Calculated properties

an isolated pair of neutral Y and Rh atoms, lowest electronic state found, head-on collision, by centre-of-mass energy
functional: scalar-relativistic CCSD(T)
remark: not checked against measurements
r_min(E = 100 eV): 1.118 Å
r_min(E = 300 eV): 0.906 Å
r_min(E = 3000 eV): 0.4755 Å